compound, space group, case, method, remark, isotropic ¹⁷O hyperfine coupling a [MHz], axial ¹⁷O hyperfine coupling b (A∥ = a + 2b) [MHz], quadrupole coupling eQVzz/h of ¹⁷O [MHz], field-gradient asymmetry η, net spin on the atom (in its Voronoi cell) [electrons], net s spin on the atom (in its PAW sphere) [electrons]
polar orthorhombic HfO2, Pca2_1, "titanium substituting for hafnium, charge +2, spin 1, about C1 symmetry, nucleus: O with 3 Hf at 2.02 to 2.22 Å, 2.66 Å from the atom with the most spin", HSE06, "a lower, rearranged state exists; the electron may be partly the host's own", -4.84, -4.66, 2.03, 0.52, 0.058, 0.002